Simulation summary

With r2SCAN+U, we obtain for Al1 Cr4 Na1 O8 (No. 216) a largest atomic moment of 2.40 μB, a magnetisation of 0.00 T and a lead of parallel spins over the best other order of -33 meV per magnetic atom.

Calculations on Pa2 Te3 Th1 (No. 63) with vdW-DF-cx (remark: the magnetic order is undecided) yield a largest atomic moment of 0.57 μB, a magnetisation of 0.10 T, a size of the spin polarisation at Fermi level of 39 % and a lead of parallel spins over the best other order of 2 meV per magnetic atom.

With r2SCAN+U, we obtain for Ag4Mn3O8 (R32) a largest atomic moment of 2.67 μB, a magnetisation of 0.59 T and a lead of parallel spins over the best other order of 5 meV per magnetic atom.

With DFT-r2SCAN, we obtain for Ir1 O6 V2 (No. 14) a largest atomic moment of 0.57 μB, a magnetisation of 0.13 T, a size of the spin polarisation at Fermi level of 52 % and a lead of parallel spins over the best other order of 10 meV per magnetic atom.

With r2SCAN+U, we obtain for O6 Ti1 V2 Zr1 (No. 146) a largest atomic moment of 2.13 μB, a magnetisation of 0.00 T and a lead of parallel spins over the best other order of -152 meV per magnetic atom.

With DFT-r2SCAN, we obtain for Mg7 Y1 Zr2 (No. 187) (remark: the magnetic order is undecided) a largest atomic moment of 0.27 μB, a magnetisation of 0.04 T, a size of the spin polarisation at Fermi level of 26 % and a lead of parallel spins over the best other order of 0.0 meV per magnetic atom.

Calculations on Cr3 Cs1 O8 (No. 62) with r2SCAN+U yield a largest atomic moment of 2.31 μB, a magnetisation of 0.00 T and a lead of parallel spins over the best other order of -7 meV per magnetic atom.

With r2SCAN+U, we obtain for Zn5Be4Fe3Si6O24 (P1) (remark: the magnetic order is undecided) a largest atomic moment of 3.37 μB, a magnetisation of 0.10 T and a lead of parallel spins over the best other order of -1 meV per magnetic atom.

With r2SCAN+U, we obtain for Co1 Mg30 O32 Ti1 (No. 123) (remark: the magnetic order is undecided) a largest atomic moment of 1.84 μB, a magnetisation of 0.06 T and a lead of parallel spins over the best other order of 0.0 meV per magnetic atom.

With r2SCAN+U, we obtain for Ba1 Fe2 O4 (No. 173) a largest atomic moment of 3.68 μB, a magnetisation of 0.00 T and a lead of parallel spins over the best other order of -308 meV per magnetic atom. Experiment gives Ba1 Fe2 O4 (Cmc21) an ordered moment of 4.58 μB (for Fe).

Calculations on Co1 Cu1 Hf2 Sn2 (No. 31) with DFT-r2SCAN yield a largest atomic moment of 1.00 μB, a magnetisation of 0.00 T, a size of the spin polarisation at Fermi level of 0.00 % and a lead of parallel spins over the best other order of -18 meV per magnetic atom.

With DFT-r2SCAN, we obtain for Fe1 Ni1 (No. 141) a largest atomic moment of 3.02 μB, a magnetisation of 1.91 T, a size of the spin polarisation at Fermi level of 68 % and a lead of parallel spins over the best other order of 107 meV per magnetic atom. Measurements on Fe0.5Ni0.5 (alloy, Fm-3m) find an ordered moment of 2.54 μB (single crystal, for Fe, 300 K, disordered, neutron scattering). Measurements on Fe1 Ni1 (fcc, Fm-3m) find a saturation magnetisation of 1.6 T.

With DFT-r2SCAN, we obtain for Co7Ni8Ga (P4/mmm) a largest atomic moment of 2.02 μB, a size of the spin polarisation at Fermi level of 55 % and a lead of parallel spins over the best other order of 12 meV per magnetic atom.

With DFT-r2SCAN, we obtain for Co1 H4 Mg2 (No. 227) a largest atomic moment of 1.37 μB, a magnetisation of 0.21 T, a size of the spin polarisation at Fermi level of 78 % and a lead of parallel spins over the best other order of 82 meV per magnetic atom.

Calculations on As1 Fe6 Ga2 Ge1 Te6 (No. 156) with DFT-r2SCAN (remark: the magnetic order is undecided) yield a largest atomic moment of 2.91 μB, a magnetisation of 0.45 T, a size of the spin polarisation at Fermi level of 11 % and a lead of parallel spins over the best other order of 0.0 meV per magnetic atom.

With DFT-r2SCAN, we obtain for Co4 Mn1 Zn2 Zr1 (No. 166) a largest atomic moment of 3.33 μB, a magnetisation of 0.00 T, a size of the spin polarisation at Fermi level of 0.00 % and a lead of parallel spins over the best other order of -41 meV per magnetic atom.

With r2SCAN+U, we obtain for Ca1 Cu1 O6 Pt2 (No. 71) a largest atomic moment of 0.68 μB, a magnetisation of 0.00 T and a lead of parallel spins over the best other order of -12 meV per magnetic atom.

With r2SCAN+U, we obtain for Ge2 Ni15 O19 (No. 162) (remark: the magnetic order is undecided) a largest atomic moment of 1.67 μB, a magnetisation of 0.18 T and a lead of parallel spins over the best other order of -87 meV per magnetic atom.

Calculations on Th6Mn23-type Zr₆Fe₂₃ with DFT-r2SCAN (remark: the magnetic order is undecided) yield a largest atomic moment of 2.81 μB, a magnetisation of 1.45 T and a size of the spin polarisation at Fermi level of 33 %.

With r2SCAN+U, we obtain for Mg5Ni8O13 (P3) a largest atomic moment of 1.68 μB, a magnetisation of 0.00 T and a lead of parallel spins over the best other order of -66 meV per magnetic atom.

With DFT-r2SCAN, we obtain for O4 Ru1 V1 (No. 113) a largest atomic moment of 0.44 μB, a magnetisation of 0.00 T and a size of the spin polarisation at Fermi level of 0.00 %.

With r2SCAN+U, we obtain for Mg11 Ni1 O12 (No. 123) a largest atomic moment of 1.66 μB, a magnetisation of 0.00 T and a lead of parallel spins over the best other order of -84 meV per magnetic atom.

With r2SCAN+U, we obtain for Au1 Fe1 O2 (No. 132) a largest atomic moment of 3.76 μB, a magnetisation of 0.00 T and a lead of parallel spins over the best other order of -40 meV per magnetic atom.

With DFT-r2SCAN, we obtain for CdI2-type CoO₂ (remark: the magnetic order is undecided) a largest atomic moment of 0.86 μB and a magnetisation of 0.00 T.

With DFT-r2SCAN, we obtain for Ir2 O6 Sr1 (No. 162) (remark: the magnetic order is undecided) a largest atomic moment of 0.72 μB and a magnetisation of 0.00 T.

Calculations on Co3 N4 Ru1 (No. 215) with DFT-r2SCAN yield a largest atomic moment of 1.31 μB, a magnetisation of 0.11 T, a size of the spin polarisation at Fermi level of 20 % and a lead of parallel spins over the best other order of -12 meV per magnetic atom.

Calculations on Cs1 Fe8 K2 Te8 (No. 71) with DFT-r2SCAN yield a largest atomic moment of 3.13 μB, a magnetisation of 0.00 T, a size of the spin polarisation at Fermi level of 0.00 % and a lead of parallel spins over the best other order of -111 meV per magnetic atom.

Calculations on alpha-TiO (No. 12) with DFT-r2SCAN (remark: the magnetic order is undecided) yield a largest atomic moment of 0.23 μB, a magnetisation of 0.00 T, a size of the spin polarisation at Fermi level of 0.00 % and a lead of parallel spins over the best other order of -3 meV per magnetic atom.

With DFT-r2SCAN, we obtain for Ca1 Mn1 Sn1 (No. 129) a largest atomic moment of 4.13 μB, a magnetisation of 0.00 T and a lead of parallel spins over the best other order of -219 meV per magnetic atom.

Calculations on U2Mo2C3 (C2/m) with DFT-r2SCAN yield a largest atomic moment of 1.36 μB, a magnetisation of 0.00 T, a size of the spin polarisation at Fermi level of 0.00 % and a lead of parallel spins over the best other order of -21 meV per magnetic atom.

With r2SCAN+U, we obtain for Cu1 Ho1 O3 (No. 62) (remark: 4f moments left out) a largest atomic moment of 0.85 μB and a magnetisation of 0.00 T.

Calculations on Ba2 O4 Ta1 (No. 62) with DFT-r2SCAN (remark: the magnetic order is undecided) yield a largest atomic moment of 0.05 μB, a magnetisation of 0.09 T and a size of the spin polarisation at Fermi level of 30 %.